First-principles data

Ca2ScPt7P3 (I-4m2), neutral platinum-on-phosphorus antisite defect (4-fold site), 26-atom simulation cell | r2SCAN+D3(BJ)-ATM | density of states N(E) averaged over approximately E_F ± 0.4 eV: 0.375 states/eV per atom